With r²SCAN, we obtain for Sb on the Ge site (SbGe) (9-fold site) in Y5Ge6 (Cmmm, #65) (1 out of 18) a unit cell dimension a of 4.015 Å, a cell length b of 29.18 Å, a c of 4.255 Å, a doped-site bond distance d_avg, averaged over the 9 nearest neighbours of 3.052 Å and a per-atom volume change ΔV/V0 of 1.459 %. With r²SCAN+D3(BJ), we obtain for Hg on the Ga site (HgGa) (site 1 of 3) in ordered In0.25Ga0.75As (Pm, #6) (1 out of 12) a substitutional energy of 1.63 eV.